Calculated properties

N12-SX run on In2HfO5, (001)-oriented film, about 11 Å thick (on the ordered crystal's own axes), with Ga for the outermost In finished: E_vac − E_VBM = 7.81 eV
hybrid DFT (HSE06) run on RuCo2Al3 [P4/mmm], neutral vacant aluminum site (8-fold site), 24-atom cell, from the pure elements (remark: doubtful: it includes the strain energy of another functional's geometry) finished: E_f = 4.66 eV